DFT results

With ωB97M-V//PBE0-D3(BJ), we obtain for the gas-phase reaction W(OMe)6 → WH(OMe)5 + HCHO (remark: not checked against measurements) a reaction enthalpy at 298 K of 184.8 kJ/mol, a Gibbs energy of reaction at 298 K and 1 bar of 135 kJ/mol, a Gibbs energy of reaction at 500 K and 1 bar of 100 kJ/mol and a Gibbs energy of reaction at 700 K and 1 bar of 66 kJ/mol.
With optB88-vdW//PBE0-D3(BJ), we obtain for the gas-phase reaction CH3CH(OH)CH2NCH2 → CH2CHCH2NCH2 + H2O (remark: not checked against measurements) a reaction enthalpy at 298 K of 67.7 kJ/mol.
Calculations on the gas-phase reaction SiI3N(CH3)2 → SiIN(CH3)2 + I2 with ωB97M-V//PBE0-D3(BJ) (remark: not checked against measurements) yield a reaction enthalpy at 298 K of 260.4 kJ/mol.
With PBE0-D3(BJ)//ωB97X-D3(BJ), we obtain for the gas-phase reaction Al(CH3CH(CH3)O)(CH3)2 + Si(NH2)4 → Al(CH3CH(CH3)O)(CH3)(NH2) + Si(CH3)(NH2)3 (second reactant: a molecular model of an amino group; surface modeled: silicon nitride) (remark: not checked against measurements; the pair has a much lower bound form, so the molecule may stay on the site instead) a reaction enthalpy at 298 K of -20.0 kJ/mol.
With optB88-vdW//PBE0-D3(BJ), we obtain for the gas-phase reaction Al(CH3CH(CH3)O)(CH3)2 → Al(CH3)3 + CH3CHO (remark: not checked against measurements) a reaction enthalpy at 298 K of 172.1 kJ/mol.
Calculations on the ligand redistribution WCl6(g) + SiH(CH3)3(g) → WHCl5(g) + SiCl(CH3)3(g) with r2SCAN-D4//ωB97X-D3(BJ) (remark: not checked against measurements) yield a reaction enthalpy at 298 K of -13.2 kJ/mol.
Calculations on the gas-phase reaction Al(Me-amd)(CH3)2 → Al(Me-amd)(CH3) + CH3 (Me-amd: N,N'-dimethylacetamidinate) with optB88-vdW//PBE0-D3(BJ) (remark: not checked against measurements) yield a reaction enthalpy at 298 K of 336.4 kJ/mol.
Calculations on the gas-phase reaction InCl3 + H2S → InCl2(SH) + HCl with ωB97M(2)//PBE0-D3(BJ) (remark: not checked against measurements) yield a reaction enthalpy at 298 K of 15.2 kJ/mol.
With RPBE//PBE0-D3(BJ), we obtain for the gas-phase reaction iPr-dad → CH3CH(CH3)NCHCHNCHCH3 + CH3 (iPr-dad: 1,4-diisopropyl-1,4-diazabutadiene) a reaction enthalpy at 298 K of 237.7 kJ/mol.
Calculations on the gas-phase reaction Mo(NEt2)6 → MoH(NEt2)5 + EtN=CHMe with ωB97M-V//PBE0-D3(BJ) (remark: not checked against measurements; a species has a lower, rearranged form) yield a reaction enthalpy at 298 K of 80.9 kJ/mol, a Gibbs energy of reaction at 298 K and 1 bar of 11 kJ/mol, a Gibbs energy of reaction at 500 K and 1 bar of -35 kJ/mol and a Gibbs energy of reaction at 700 K and 1 bar of -81 kJ/mol.
With ωB97M(2)//PBE0-D3(BJ), we obtain for the gas-phase reaction AlEt3 + H2O → AlEt2(OH) + C2H6 (remark: not checked against measurements) a reaction enthalpy at 298 K of -153.3 kJ/mol.
With ωB97M-V//ωB97X-D3(BJ), we obtain for Co(CH2CHCH2)(CO)2 + HCl → CoH(CH2CHCH2)Cl(CO)2 (gas phase, oxidative addition) (remark: this method missed its lab check on transition metals' reaction enthalpies; a species has a lower, rearranged form; the path may end in a higher isomer of the product) a reaction enthalpy at 298 K of -45.9 kJ/mol, a Gibbs energy of reaction at 100 °C and 1 bar of 11.6 kJ/mol, a Gibbs energy of reaction at 200 °C and 1 bar of 27.1 kJ/mol, a Gibbs energy of reaction at 300 °C and 1 bar of 42.4 kJ/mol and a Gibbs energy of reaction at 400 °C and 1 bar of 57.7 kJ/mol.
With ωB97M(2)//PBE0-D3(BJ), we obtain for the gas-phase reaction SrCp2 + HF → SrCpF + CpH (remark: not checked against measurements) a reaction enthalpy at 298 K of 5.4 kJ/mol.
Calculations on the gas-phase reaction Zr(NMe2)3(OMe) → ZrH(NMe2)3 + HCHO with CCSD(T)//PBE0-D3(BJ) (remark: not checked against measurements) yield a reaction enthalpy at 298 K of 248.3 kJ/mol.
Calculations on the gas-phase reaction Si(NMe2)3(OEt) → Si(NMe2)3(OH) + C2H4 with ωB97M-V//PBE0-D3(BJ) (remark: not checked against measurements) yield a reaction enthalpy at 298 K of 60.8 kJ/mol, a Gibbs energy of reaction at 298 K and 1 bar of 10 kJ/mol, a Gibbs energy of reaction at 500 K and 1 bar of -26 kJ/mol and a Gibbs energy of reaction at 700 K and 1 bar of -63 kJ/mol.
Calculations on the gas-phase silylation Ta(N(CH3)2)5 + SiH4 → Ta(N(CH3)2)4(SiH3) + HN(CH3)2 with ωB97M-V//ωB97X-D3(BJ) (remark: not checked against measurements) yield a reaction enthalpy at 298 K of 66.7 kJ/mol, a Gibbs energy of reaction at 100 °C and 1 bar of 49.6 kJ/mol, a Gibbs energy of reaction at 200 °C and 1 bar of 45.3 kJ/mol, a Gibbs energy of reaction at 300 °C and 1 bar of 40.9 kJ/mol and a Gibbs energy of reaction at 400 °C and 1 bar of 36.7 kJ/mol.
Calculations on the gas-phase reaction B(iPr)Cl2 → BHCl2 + propene with ωB97M(2)//PBE0-D3(BJ) (remark: not checked against measurements) yield a reaction enthalpy at 298 K of 131.5 kJ/mol.
Calculations on the gas-phase proton-transfer reaction MoO2F2 + CH3OH → MoO2(CH3O)F + HF with r2SCAN-D4//ωB97X-D3(BJ) (remark: the same calculation in ωB97M-V missed its lab check on transition metals' reaction enthalpies) yield a reaction enthalpy at 298 K of 6.3 kJ/mol.
With r2SCAN+rVV10//PBE0-D3(BJ), we obtain for the gas-phase reaction Co(iPr-amd)2 → Co(iPr-amd)(CH3) + CH3CH(CH3)NC(CH3)NCHCH3 (iPr-amd: N,N'-diisopropylacetamidinate) (remark: not checked against measurements) a reaction enthalpy at 298 K of 245.9 kJ/mol.
Calculations on the gas-phase reaction NbI5 → NbI4 + I with r2SCAN+rVV10//PBE0-D3(BJ) (remark: not checked against measurements) yield a reaction enthalpy at 298 K of 146.8 kJ/mol.
With ωB97M-V//PBE0-D3(BJ), we obtain for the gas-phase reaction Zn(C2H5)(acac) → Zn(C2H5)(CH3) + CH3C(O)CHCO (acac: acetylacetonate) (remark: not checked against measurements) a reaction enthalpy at 298 K of 225.5 kJ/mol.
Calculations on the gas-phase reaction Rh(MeCp)(chd) → Rh(cyclo[CH2CHCHCHCHCH]) + MeCpH (MeCpH: 1-methylcyclopentadiene, chd: 1,3-cyclohexadiene) with PBE0-D3(BJ) (remark: not checked against measurements; a ground state's spin is unsure) yield a reaction enthalpy at 298 K of 350.8 kJ/mol and a reaction entropy at 298 K and 1 bar of 202 J/(mol K).
Calculations on the gas-phase reaction iPr-dad → CH3CH(CH3)NCHCHN + CH3CHCH3 (iPr-dad: 1,4-diisopropyl-1,4-diazabutadiene) with optB88-vdW//PBE0-D3(BJ) (remark: not checked against measurements) yield a reaction enthalpy at 298 K of 306.5 kJ/mol.
With PBE0-D3(BJ), we obtain for the gas-phase reaction Si(iPr)F3 → SiHF3 + propene (remark: not checked against measurements) a reaction enthalpy at 298 K of 140.0 kJ/mol and a reaction entropy at 298 K and 1 bar of 163 J/(mol K).
With CCSD(T)//PBE0-D3(BJ), we obtain for the gas-phase reaction Be(NEtMe)2 → Be(NHMe)(NEtMe) + C2H4 (remark: not checked against measurements) a reaction enthalpy at 298 K of 78.4 kJ/mol.
Calculations on the gas-phase reaction Ir(cod)Cp → IrCp + cod (cod: 1,5-cyclooctadiene) with ωB97M(2)//PBE0-D3(BJ) (remark: not checked against measurements) yield a reaction enthalpy at 298 K of 535.3 kJ/mol.
With ωB97M-V//ωB97X-D3(BJ), we obtain for the gas-phase protolysis Ni(acac)2 + HCl → Ni(acac)Cl + Hacac (Hacac: acetylacetone (enol), acac: acetylacetonate) (remark: this method missed its lab check on transition metals' reaction enthalpies; a ground state's spin is unsure) a reaction enthalpy at 298 K of 27.4 kJ/mol, a Gibbs energy of reaction at 100 °C and 1 bar of 10.4 kJ/mol, a Gibbs energy of reaction at 200 °C and 1 bar of 5.7 kJ/mol, a Gibbs energy of reaction at 300 °C and 1 bar of 1.1 kJ/mol and a Gibbs energy of reaction at 400 °C and 1 bar of -3.3 kJ/mol.
With optB88-vdW//PBE0-D3(BJ), we obtain for the gas-phase reaction Co(CH2CHCH2)(CO)3 → Co(CO)3 + CH2CHCH2 (remark: not checked against measurements) a reaction enthalpy at 298 K of 259.0 kJ/mol.
Calculations on the gas-phase insertion Zn(CH3)2 + SiCl2 → Zn(SiCl2CH3)(CH3) with PBE0-D3(BJ)//ωB97X-D3(BJ) yield a reaction enthalpy at 298 K of -199.2 kJ/mol.
With CCSD(T)//ωB97X-D3(BJ), we obtain for the ligand redistribution TiBr4(g) + Si2H6(g) → TiHBr3(g) + SiH3SiH2Br(g) (remark: not checked against measurements) a reaction enthalpy at 298 K of 95.9 kJ/mol.
Calculations on the gas-phase proton-transfer reaction SiHCl3 + HN(CH3)2 → SiHCl2N(CH3)2 + HCl with r2SCAN-D4//ωB97X-D3(BJ) yield a reaction enthalpy at 298 K of 17.6 kJ/mol.
With optB88-vdW//PBE0-D3(BJ), we obtain for the gas-phase reaction cyclo[C(CH(CH3)2)CH2CH2C(CH3)CHCH] → cyclo[C(CH3)CH2CH2C(CHCH3)CHCH] + CH3 a reaction enthalpy at 298 K of 256.8 kJ/mol.